Calculated properties

## amorphous oxide of In and Ga in the atomic ratio 2:1, O atom (bonded to 1 In and 2 Ga; 3.12 Å from the defect) at an O vacancy holding one H (charge -1; as H on metal; the missing O was bonded to 1 In and 2 Ga; nearest metals Ga at 1.7 Å, Ga at 1.9 Å, In at 1.9 Å, In at 3.2 Å and In at 3.3 Å)
r²SCAN results
remark: such values missed their lab check; a learned potential made the glass; it may ionize in a larger cell; metals trap two of the electrons, and in HSE06 such forms are almost never as stable as charge +1
quadrupole coupling C_Q of ¹⁷O: 5.24 MHz
field-gradient asymmetry η: 0.59

## amorphous oxide of In and Ga in the atomic ratio 1:5, O atom (bonded to 3 Ga at 1.88 to 1.98 Å), no defects, quench #6
r2SCAN with semicore states results
remark: such values missed their lab check; a learned potential made the glass
quadrupole coupling C_Q of ¹⁷O: 6.63 MHz